DFT results

According to PBE0-D3(BJ), gaseous [Al(SMe)3]2 has a shortest Al-S distance, centre to ligand of 2.195 Å, a maximum Al-S distance between the central atom and its ligands of 2.354 Å, an IAO atomic charge at the Al center of 0.64 e, a Bader charge of the central Al atom of 2.30 e and a through-space distance between the two central atoms of 3.130 Å.